Formula	Case	Method	Remark	Result
bare W(110)	reaction Hf(NEtMe)4 → C12H31HfN4* + H* (by C-H scission; Hf(NEtMe)4 = tetrakis(ethylmethylamido)hafnium) at a full inhibitor layer of acetylacetone (enol) (bound by Hacac → C5H7O2* + ½ H2; 2.7 per nm²), 1.48 nm² cell	rev-vdW-DF2//r2SCAN+rVV10	not checked against measurements; a product has no bond to the surface, and might desorb	ΔE, separated reactants → adsorbed products 0.06 eV
TiN(100) (clean surface)	reaction RuCp2 → C10H9Ru* + H* (by C-H scission, on the surface's metal atoms; RuCp2 = bis(cyclopentadienyl)ruthenium) at a full inhibitor layer of bis(dimethylamino)dimethylsilane (bound by SiMe2(NMe2)2 → SiC4H12N* + C2H6N*; 1.1 per nm²), lateral cell area 1.78 nm², under 10 Pa of gas	transition-state theory on optB88-vdW//r2SCAN+rVV10	not checked against measurements; its electronic state is in doubt; with estimated vibrations	activation energy of the reaction from the adsorbed state, from the local Arrhenius slope at 250 °C 1.73 eV; log10 of the rate constant from the adsorbed state in s⁻¹ at 250 °C -3.9